Simulation summary

With r²SCAN+rVV10, we obtain for Co2TaTi in #123 a density of states within about 0.2 eV of the Fermi level of 0.757 states/eV per atom and a mean Fermi velocity of 2.854 10⁵ m/s.

Calculations on BP2Sb in #164 with rev-vdW-DF2 yield a density of states within about 0.2 eV of the Fermi level of 0.274 states/eV per atom.

With DFT (LDA), we obtain for AlAu2 in #194 a density of states within about 0.2 eV of the Fermi level of 0.240 states/eV per atom.

With DFT-PBE, we obtain for CoHfNiY in #26 (+0.8% uniaxial strain parallel to [100]) a density of states within about 0.2 eV of the Fermi level of 0.768 states/eV per atom, an energy relative to the unstrained cell of 0.098 meV/atom and a uniaxial stress, positive in tension of 0.406 GPa.

With WC, we obtain for Co5Cu in #164 (under biaxial strain of -0.8% in the (0001) plane) a density of states within about 0.2 eV of the Fermi level of 1.053 states/eV per atom, a spin polarisation near the Fermi level of -68.57 % and a largest spin moment on one atom of 1.688 μB.

With optB88-vdW, we obtain for Hg3Zr in #221 (fixed ZrIr3 cell) a density of states within about 0.2 eV of the Fermi level of 0.655 states/eV per atom and a mean Fermi velocity of 4.124 10⁵ m/s.

Calculations on S2Se2TaW in #187 with PBE+D3(BJ) yield a density of states within about 0.2 eV of the Fermi level of 0.450 states/eV per atom, a Drude plasma energy (mean over directions) of 1.884 eV, a Drude plasma energy (in the basal plane) of 2.265 eV, a Drude plasma energy (along c) of 0.625 eV, a resistivity times mean free path, ρλ (mean over directions) of 31.62 10⁻¹⁶ Ω m² and a resistivity times mean free path, ρλ (in the basal plane) of 21.74 10⁻¹⁶ Ω m².

Calculations on Ta3Ru3P2 in Pm with DFT-PBEsol yield a density of states within about 0.2 eV of the Fermi level of 0.409 states/eV per atom.